Compound; Symmetry; System; Method; Result
NaAgP6O16; P1, #1; -; r²SCAN+rVV10; volume 12.5 Å3/atom
calcium pyroarsenate (Ca2As2O7); P2_1/c, #14; -; r²SCAN; volume 13.5 Å3/atom
CuBeAlO4; Pnma, #62; -; r²SCAN+U; net magnetization 0.00 μB per atom
Be3WN4; I-42m; -; HSE; net magnetization 0.00 μB per atom
Sn2WO5; P21/c; -; r²SCAN+rVV10; K_0 33 GPa
Pt3Ag2Au4; C2/m; (13-1) surface; r²SCAN+rVV10; surface energy γ 1.46 J m⁻²
Pt5AlSi; P4/mmm, #123; -; GGA-PBEsol; net magnetization 0.00 μB per atom
LiCaLaWO6; P2_1, #4; -; HSE; calculated minimum vertical gap between the valence and conduction bands 4.89 eV
LiCuMg10Zn16Te27; R3m; -; r²SCAN; "elastic shear modulus 19 GPa; E 49 GPa"
ScHf2N3(10-12); P-3m1, #164; -; r²SCAN; electron work function 1.93 eV
Eu4ZrN4; C2/c, #15; -; r²SCAN; formation energy from the elements -1.29 eV per atom
Ni2Pd4Pt3; I4/mmm, #139; -; r²SCAN; "site magnetic moment (max.) 1.06 μB; spontaneous magnetization 0.43 T; unsigned degree of spin polarisation at E_F 62 %; energy of the lowest non-ferromagnetic order relative to the ferromagnetic state 15 meV per magnetic atom"
NaCa2YO4; I4_1/amd, #141; ion: Cu, by: interstitial, directions: 1; a search for hops corrected in HSE06 (with a learned potential, which alone relaxed some or all structures); HSE06 migration barrier of interstitial Cu along the lowest-energy path 1.99 eV
Cu10Al6TiTe16; I-43m, #217; -; r²SCAN+rVV10; formation energy from the elements -0.38 eV per atom
LiCaTeI; P-3m1; -; r²SCAN+rVV10; volume 31.7 Å3/atom
BiAs3O6; P2_12_12_1, #19; -; r²SCAN+rVV10; volume 15.6 Å3/atom
Ba4Cu3O7; I-43m, #217; -; r²SCAN+U; "theoretical density 6.15 g/cc; energy relative to competing phases 88 meV atom⁻¹"
CoTe3; P2/m, #10; -; r²SCAN+rVV10; "elastic shear modulus 23 GPa; E 59 GPa"
(NH4)3KSn4F12(01-1); P1, #1; -; r²SCAN; surface energy γ 0.16 J m⁻²
Ni17V12O48; C2/m, #12; -; r²SCAN+U; formation energy from the elements -1.86 eV per atom
Lu2OsAl3; R-3m, #166; -; r²SCAN; "theoretical density 9.48 g/cc; energy relative to competing phases 76 meV atom⁻¹; crystal binding energy relative to isolated atoms 5.16 eV per atom; DOS at the Fermi level 0.63 per eV per atom"
Sc2GeSe4; Fd-3m, #227; -; HSE; calculated minimum vertical gap between the valence and conduction bands 1.30 eV
U2CuAu3; Fmmm; -; r²SCAN; "site magnetic moment (max.) 2.33 μB; spontaneous magnetization 0.00 T; unsigned degree of spin polarisation at E_F 7 %; energy of the lowest non-ferromagnetic order relative to the ferromagnetic state -63 meV per magnetic atom"
Tm4Rh7Ge6(100); Im-3m, #229; -; r²SCAN; surface energy γ 1.89 J m⁻²
CuRh2Se2S2; F-43m; -; r²SCAN; "theoretical density 6.41 g/cc; energy relative to competing phases 14 meV atom⁻¹; crystal binding energy relative to isolated atoms 4.19 eV per atom; DOS at the Fermi level 0.78 per eV per atom"
Ta8Ni32Zn8C; R3m; no spin; r²SCAN; formation energy from the elements -0.16 eV per atom
TlInF4; Pbcm, #57; -; r²SCAN; "calculated minimum vertical gap between the valence and conduction bands 3.91 eV; calculated electronic band gap E_g with SOC included 3.82 eV"
Sc8ThSi2S9; C2/m, #12; -; r²SCAN; net magnetization 0.00 μB per atom
pyrochlore yttrium hafnate; Fd-3m, #227; -; HSE; "calculated minimum vertical gap between the valence and conduction bands 4.80 eV; calculated electronic band gap E_g with SOC included 4.72 eV; theoretical density 7.53 g/cc; energy relative to competing phases 38 meV atom⁻¹"
MnCo; P4mm, #99; -; r²SCAN; K_0 134 GPa
Pd6Ga2B; P2_1/c, #14; -; r²SCAN; calculated bandgap energy 0.00 eV
YCrB4; Pbam, #55; -; r²SCAN+rVV10; formation energy from the elements -0.72 eV per atom